DFT results

- isolated Ag atom on substrate-free 1T-SnS₂ single layer with a cross-layer S vacancy pair on nearest-neighbour top and bottom sites: HSE06+rVV10 on r²SCAN+rVV10 geometries (remark: not checked against measurements) E_b for penetration through the sheet, from the landing site 0.59 eV, through-sheet diffusion barrier from the deepest site 0.63 eV